Simulation summary

Within r²SCAN, the neutral Al(Y) defect (next to 6 B, 12 Ni and 2 Y) in YNi₃AlB (P6/mmm) (36-atom host supercell, chemical potentials taken from the elemental phases) is found to have a defect formation energy of 1.5 eV.
Within HSE06, the neutral V(Sn) defect (site 1 of 3) in SnSi₃ (Pm) (24-atom host supercell, Si-rich regime) (remark: doubtful: it includes the strain energy of another functional's geometry) is found to have a defect formation energy of 1.7 eV.